| Compound | Space group | System | Theory | Remark | ΔEf [eV] |
|---|---|---|---|---|---|
| V2MoSi | Ama2 | neutral Mo vacancy, 32-atom cell, from the pure elements | SCAN+rVV10 | doubtful: it includes the strain energy of another functional's geometry | 3.24 |
| rock-salt LaSb | Fm-3m | neutral Sb vacancy, 32-atom cell, Sb-rich | r2SCAN | - | 3.57 |